Calculated properties

Crystal; Symmetry; Theory; Result
Y2VIr4Si3; No. 115; r²SCAN; "magnetization 0.087 T; spin polarization at E_F 2 %"
Y6SnSb2; No. 189; r2SCAN+rVV10; "magnetization 0.20 T; spin polarization at E_F -34 %"
NaTlUF6; No. 163; r2SCAN+U; magnetization 0.13 T
Fr4Cu3F10; No. 12; r²SCAN; magnetization 0.11 T
EuMo2Ge2N; P4/mmm; r²SCAN; "magnetization 0.76 T; spin polarization at E_F 23 %"
Rb2LiUCl6; No. 225; r2SCAN+U; magnetization 0.12 T
Cr2Co3Ir3; No. 187; r²SCAN; "magnetization 0.15 T; spin polarization at E_F -46 %"
Cs2PuO2Cl4; No. 12; r2SCAN+U; magnetization 0.086 T
C20H16MnN6O10; No. 2; r2SCAN+rVV10; magnetization 0.12 T
Ba5Sb2P; C2/c; r2SCAN+rVV10; "magnetization 0.034 T; spin polarization at E_F 58 %"
CsPa2O6; No. 227; r²SCAN; "magnetization 0.063 T; spin polarization at E_F -85 %"
Sr5Mg4In4; No. 87; r²SCAN; "magnetization 0.001 T; spin polarization at E_F -17 %"